Compound	Space group	Case	Functional	Remark	Result
Hf3Zn3N	Fd-3m, No. 227	-	N12	-	density of states within about 0.4 eV of the Fermi level 0.605 states/eV per atom
Ni4AuIn	F-43m, No. 216	-	optB88-vdW	not the ground state; doubtful	density of states within about 0.4 eV of the Fermi level 1.054 states/eV per atom
TiIrCo6	P4/mmm, No. 123	neutral cobalt vacancy (V_Co) (next to 8 Co and 4 Ti), 32 atoms/cell	DFT-PBEsol	-	density of states within about 0.4 eV of the Fermi level 1.437 states/eV per atom; spin polarisation near the Fermi level 1.69 %; net spin moment of the cell 8.898 μB; largest spin moment on one atom 0.940 μB
BaPd6Ge4	P-6m2	In substituting for Ge (9-fold site), 1 in 12	r2SCAN+SOC	-	density of states within about 0.4 eV of the Fermi level 0.394 states/eV per atom
Zr2In	P63/mmc, No. 194	-	r2SCAN+D3(BJ)	-	density of states within about 0.4 eV of the Fermi level 0.968 states/eV per atom
HfTa2Nb5N8	P1, No. 1	neutral nitrogen vacancy (V_N) (site 2 of 8), 32 atoms/cell	DFT-HSE06	-	density of states within about 0.4 eV of the Fermi level 0.196 states/eV per atom
LaRhSn	P31m	Bi substituting for Sn, 1 in 9	DFT-r2SCAN	-	density of states within about 0.4 eV of the Fermi level 0.576 states/eV per atom
Ir7Zn	Fm-3m, No. 225	neutral interstitial carbon (C_i), 32 atoms/cell	SCAN+rVV10	doubtful	density of states within about 0.4 eV of the Fermi level 0.728 states/eV per atom